Simulation summary

According to r2SCAN, a Ga atom occupying a Sn lattice site in tetragonal Ag2 Mg1 Se4 Sn1 (space group I$\bar{4}$, no. 82) (1-in-4 replacement) has a substitution energy of 0.07 eV.
At the PET-OMAD-S (machine-learned potential) level, As substituting for Te in PbCdSeTe (space group R3m) (1 in 7) shows a substitution energy of 1.19 eV.